Calculated properties

At the PBEsol ΔSCF on r2SCAN+rVV10 geometries level, a surface Ni atom (bonded to 4 Si, and to C of the adsorbate; level with the adsorbate-free surface's top heavy atom) beside reacted EtCOOH (split into C3H5O (on Ni and Si) and OH (on Si)) on NiSi(010) (clean surface, Pnma indexing, b = shortest axis) (at a coverage of 0.89/nm²) (remark: its lab check passed, but had no case like this; the thin slab distorts; the surface is metastable, as it has a lower form; other products may be lower) shows an EB(Ni 2p3/2) − EB(substrate Ni 2p3/2) of -0.72 eV.